{"formula": "CaF6LiSc", "sg": "P-6, No. 174", "xc": "AK13", "relative permittivity εr (electronic contribution, averaged over directions)": 2.409, "long-wavelength index of refraction (isotropic average)": 1.552, "birefringence Δn (ne − no)": 0.048}